{"compound": "Ag2AuSn4", "space_group": "C2/m", "system": "119Sn Mössbauer spectrum", "method": "r²SCAN", "mean isomer shift against CaSnO3 or SnO2 [mm/s]": 2.51}
{"compound": "Hf4Nb2Sn3C3", "space_group": "C2/c", "system": "119Sn Mössbauer spectrum", "method": "r²SCAN", "mean isomer shift against CaSnO3 or SnO2 [mm/s]": 1.97}
{"compound": "Y2CoSn4", "space_group": "Amm2", "system": "119Sn Mössbauer spectrum", "method": "r²SCAN", "mean isomer shift against CaSnO3 or SnO2 [mm/s]": 1.96}
{"compound": "CaMgSn5", "space_group": "Cmmm", "system": "119Sn Mössbauer spectrum", "method": "r²SCAN", "mean isomer shift against CaSnO3 or SnO2 [mm/s]": 2.50}
{"compound": "Ba3Sn4P6", "space_group": "P21/m", "system": "119Sn Mössbauer spectrum", "method": "r2SCAN+rVV10", "mean isomer shift against CaSnO3 or SnO2 [mm/s]": 1.69}